- monoclinic BaCaWF₇ (P2₁/c): r2SCAN+U shifted to the HSE06 gap RI (long-wavelength limit) 1.59, optical dielectric constant 2.52, index of refraction n for 589 nm light 1.60, Δn (long-wavelength limit) 0.009, birefringence Δn at 589 nm 0.008, ν_d 62
- orthorhombic MgPd₆Au₅ (Cmmm): r2SCAN perceptual lightness L* 82, CIELAB a* 1, yellowness (b*) 7, C* (CIELAB color) 7
- rhombohedral YInSeS (R3m): HSE06 calculated direct band gap 2.62 eV, calculated E_gap with SO coupling 1.40 eV
- NbMnP2 (Pnma): r2SCAN d ln μ/d ln V of the magnetic moment μ 1.52, hydrostatic bulk modulus 132 GPa
- orthorhombic NaPtAlO₄ (Imma): r2SCAN with spin–orbit coupling valence-band spin splitting 0.00 meV, valence-band spin-splitting coefficient α 0.00 eV Å, spin-splitting energy ΔE (CB) 0.00 meV, spin-splitting coefficient α for conduction electrons 0.00 eV Å
- orthorhombic Na₃IrO₄ (Cmmm): r2SCAN electron effective mass m* 14.00 m₀
- monoclinic Y₆Sn₂TeSe₃ (C2/m): r2SCAN+rVV10 Drude plasma frequency 3.41 eV, rms electron group velocity at E_F 6.22 ×10⁵ m/s, ρλ 27.2 ×10⁻¹⁶ Ω m², smallest principal plasma frequency 3.09 eV, maximum Drude plasma frequency 3.58 eV, best-axis ρλ 24.2 ×10⁻¹⁶ Ω m²
- orthorhombic KAuS₅ (Ibam): r2SCAN C44 4.8 GPa, C55 9.2 GPa, C66 6.7 GPa